Simulation summary

With DFT-r2SCAN, we obtain for Hf3Si2 (P4/mbm) a formation energy of -0.84 eV/atom.

With DFT-PBE, we obtain for Si2GeP4 (P21/m) a formation energy of 0.13 eV/atom.

With PET-OMAD-S+D3(BJ) (machine-learned potential), we obtain for CsPbBrCl2 (Pmn21) a formation energy of -1.60 eV/atom.

Calculations on CNbSTa (Imm2) with DFT-PBEsol yield a formation energy of -0.75 eV/atom.

With SevenNet-l3i5 (machine-learned potential), we obtain for In3O14ScSi4 (C2) a formation energy of -2.47 eV/atom.

Calculations on an ultrathin sheet of Bi5SbSeTe8 with DFT-PBEsol yield a formation energy of -0.18 eV/atom.

Calculations on Ru2Si3WZr3 (Amm2) with DFT-PBEsol yield a formation energy of -0.88 eV/atom.

Calculations on W2CoB2 (Immm) with MACE-MPA-0 (machine-learned potential) yield a formation energy of -0.48 eV/atom.

Calculations on BAs (P-6m2) with rev-vdW-DF2 (remark: doubtful) yield a formation energy of 0.36 eV/atom.

With DFT-PBEsol, we obtain for O2Zr (P4_2/nmc) (remark: doubtful: it includes the strain energy of another functional's geometry) a formation energy of -3.52 eV/atom. When O2Zr (monoclinic, P21/c) is measured, the formation enthalpy is -258.5 kcal/mol (298 K).

Calculations on anti-CdI2-type OTi2 with DFT-PBE yield a formation energy of -1.80 eV/atom.

With SevenNet-l3i5 (machine-learned potential), we obtain for Al2BaNb2O12Sr3 (I4mm) a formation energy of -2.88 eV/atom.

With DFT-PBE, we obtain for AuNi3Sn4 (P2/m) (remark: doubtful: it includes the strain energy of another functional's geometry) a formation energy of -0.21 eV/atom.

Calculations on Ba3KRbSr3 (Pm) with DFT-PBEsol yield a formation energy of 0.12 eV/atom.

With DFT-PBEsol, we obtain for Ge3Si2C (Imm2) a formation energy of 0.34 eV/atom.

Calculations on B2 MnNi with vdW-DF-cx yield a formation energy of 0.04 eV/atom.

With MACE-MPA-0 (machine-learned potential), we obtain for Y2ScTl9 (P-3m1) a formation energy of -0.20 eV/atom.

With PET-OMAD-S+D3(BJ) (machine-learned potential), we obtain for GaInSeTe (R3m) a formation energy of -0.34 eV/atom.

With DFT (LDA), we obtain for MoReS6W (Cm) (remark: doubtful: it includes the strain energy of another functional's geometry) a formation energy of -0.86 eV/atom.

Calculations on ClCu3S3Te (R3m) with PET-OMat-S+D3(BJ) (machine-learned potential) yield a formation energy of -0.30 eV/atom.

With DFT-PBE, we obtain for C40 NbSi2 (remark: doubtful: it includes the strain energy of another functional's geometry) a formation energy of -0.56 eV/atom. Experiment gives it a formation enthalpy of -138.1 kJ/mol (hexagonal, 298 K).

Calculations on CoNi3Si4 (Pm) with PET-OMat-S (machine-learned potential) yield a formation energy of -0.50 eV/atom.

With PET-OMAD-S (machine-learned potential), we obtain for NaAuPb (Fmmm) a formation energy of -0.22 eV/atom.

Calculations on Bi2SSeTe (R3m) with PBE+D3(BJ) yield a formation energy of -0.38 eV/atom.